Computed values

* chalcopyrite AgAlS2 (space group I-42d), Ta substituting for Ag, 1 in 10: HSE energy of substitution 3.41 eV
* cubic PtGa2In6O8 (space group Fm-3m, cubic), Co_In, substitution level 1/12: GGA-PBEsol energy of substitution 2.94 eV
* monoclinic ZnY2GeN4 (space group Pm, monoclinic), C_N (next to 2 Ge), substitution level 1/16: r²SCAN+D3(BJ)-ATM energy of substitution 2.54 eV
* orthorhombic SnCa2O4 (space group Pbam, orthorhombic), Te_Sn, substitution level 1/8: r²SCAN+rVV10 energy of substitution 3.38 eV
* orthorhombic GaAu2Sr5 (space group Fmmm, orthorhombic), Hg_Ga, substitution level 1/4: MACE-MPA-0 (machine-learned potential) energy of substitution -0.38 eV
* tetragonal Al5RhCa (space group P4/mmm, tetragonal), Na_Ca, substitution level 1/4: TM (remark: doubtful: it includes the strain energy of another functional's geometry) energy of substitution 1.58 eV
* orthorhombic ordered CdS0.75Se0.25 (space group Pmn21, orthorhombic), Pb_Cd (site 1 of 3), substitution level 1/16: PET-MAD-S 1.6 (machine-learned potential) energy of substitution 0.86 eV
* trigonal In6TeS3Se2 (space group P3m1, trigonal), O_S (site 2 of 3), substitution level 1/9: SevenNet-0 (machine-learned potential) (remark: doubtful: it includes the strain energy of another functional's geometry) energy of substitution -0.54 eV
* Cu3BiS4 (space group Pmn21), Sn substituting for Bi, 1 in 4: HSE (remark: doubtful: it includes the strain energy of another functional's geometry) energy of substitution -1.48 eV
* cubic spinel Ga2ZnO4, Nb_Zn, substitution level 1/4: HSE (remark: doubtful: it includes the strain energy of another functional's geometry) energy of substitution 2.44 eV
* PtV2Te6, As substituting for Te (next to 1 Pt and 2 V) in a sheet, 1 in 18: HSE energy of substitution 0.82 eV
* Hf3TiN4 (space group P4/mmm), C substituting for N (next to 2 Hf and 4 Ti), 1 in 16: r²SCAN energy of substitution 1.12 eV